Simulation summary

r²SCAN run on Sc5SiSe4S [No. 12] finished: V/N = 21.6 Å³ per atom
r2SCAN+D3(BJ) run on Si2HCl5 [No. 14], +1.2% uniaxial strain along [001] finished: V/N = 26.3 Å³ per atom